Crystal  Space group  Case  Method  ⟨d$_{NN}$⟩ [Å]  Film thickness measured between the outermost atomic centers [Å]  Smallest interatomic separation [Å]
Zr$_{3}$TaSi$_{2}$(110) surface  Fmm2, #42  6.8 Å film  r2SCAN  2.689  5.546  2.575